First-principles data

compound	space group	method	result
SnBi₂Sb₂	P-3m1, #164	r2SCAN	ρ_calc 8.00 g/cm3; decomposition energy (negative if stable) 36 meV/atom; atomisation energy per atom 2.56 eV/atom; total DOS at the Fermi energy 0.20 per eV per atom
Y₂AlTeSeBr₃Cl₂	Pcc2, #27	r2SCAN	ρ_calc 3.51 g/cm3; decomposition energy (negative if stable) 39 meV/atom; atomisation energy per atom 4.21 eV/atom
CuHgCdZnAlTe₅	P1, #1	r²SCAN+rVV10	net magnetization 0.00 μ_B/atom
Sr₂CdH₄F₂	I4/mmm, #139	r²SCAN, without spin-orbit coupling, over all directions	electron effective mass 0.45 m₀